DFT results

DFT-r2SCAN gives an O atom (bonded to 1 Ga and 2 Zn at 1.81 to 1.94 Å) in amorphous oxide with a metal composition of In:Ga:Zn = 1:3:6 (melt-quench model no. 6, without defects) (remark: such values missed their lab check; a learned potential made the glass) a quadrupole coupling C_Q of ¹⁷O of 4.04 MHz and a field-gradient asymmetry η of 0.36.

DFT-r2SCAN gives an O atom (neighbours Zn at 2.05 Å (which has 4 O), In at 2.21 Å (5 O), In at 2.22 Å (5 O), In at 2.27 Å (5 O); 1.64 Å from the defect) at an O vacancy (charge +2; the missing O was bonded to 2 In and 1 Zn; nearest metals Zn at 1.9 Å, In at 2.2 Å, In at 2.3 Å, In at 3.2 Å and In at 3.5 Å) in amorphous In-Ga-Zn oxide (In:Ga:Zn = 10:1:1) (remark: such values missed their lab check; a learned potential made the glass) a quadrupole coupling C_Q of ¹⁷O of -2.07 MHz and a field-gradient asymmetry η of 0.58.